Calculated properties

According to HSE06, CsNaMg2AsP (space group Imm2) has a calculated band gap Eg of 1.59 eV.
At the MACE-MPA-0 (machine-learned potential) level, rhombohedral Na2O6TeTi (space group R3) shows a V/N of 12.9 Å³/atom.
According to rVV10, monoclinic CN3Ta4 (space group Pm) has a DOS within ~0.2 eV of EF of 0.477 states/eV per atom.
At the r²SCAN level, rhombohedral AgCl6CuInTl (space group R3) (remark: doubtful) shows a reciprocal of the direction-averaged inverse hole effective mass of 2.695 m0.